Simulation summary

Crystal	Symmetry	Method	Remark	Result
Ru4Al3Sn	Pmmm	r2SCAN meta-GGA	-	room-temperature resistivity 10.7 micro-ohm cm
A15 V3Sb	Pm-3n	r2SCAN+SOC	doubtful: the average over energy may be far from the value at the Fermi level itself, and can even change the other way	mean density of states in a window of roughly ±0.2 eV centred on E_F 0.495 states/eV per atom